1. CaZnO2 (#166): HSE net magnetization 0.00 μ_B/atom